Computed values

At the DFT-PBEsol level, tetragonal Al8 Ga1 In1 N10 [P4/m, no. 83] shows a ΔH_mix relative to GaAl4N5 (I4/m) and InAl4N5 (I4/m) of 10.66 meV/atom and a hole effective mass (harmonic mean over directions) of 1.631 m_e.